DFT results

The initial uptake of MoCl5 after the inhibitor 3-hexyne (100 Pa; a full layer wherever it stays) on clean Ru(0001) vs. amorphous SiO<sub>2</sub> with 4.1 OH/nm² (precursor at 10 Pa) was studied in transition-state theory on optB88-vdW//r2SCAN+rVV10 (no better than guessing on published processes) (remark: r2SCAN+rVV10 missed its lab check on sticking probabilities; first steps on ideal surfaces, not a film's selectivity; one patch of a glass that a learned potential made; the limits are for a further step that takes 1 s or no time; the slab has a lower form; this approach missed its lab check on selectivity; uptake on Ru(0001) is rough; uptake on SiO2 may be too low), where its minimum log10 ratio of the uptake rate on Ru(0001) to that on SiO<sub>2</sub> at 250 °C equals -4.0, its minimum log10 ratio of the uptake rate on Ru(0001) to that on SiO<sub>2</sub> at 400 °C equals -6.8, its minimum log10 ratio of the uptake rate on Ru(0001) to that on SiO<sub>2</sub> at 550 °C equals -8.1, its upper limit of the log10 uptake-rate ratio Ru(0001)/SiO<sub>2</sub> at 250 °C equals 0.0, its upper limit of the log10 uptake-rate ratio Ru(0001)/SiO<sub>2</sub> at 400 °C equals -0.2 and its upper limit of the log10 uptake-rate ratio Ru(0001)/SiO<sub>2</sub> at 550 °C equals -0.4.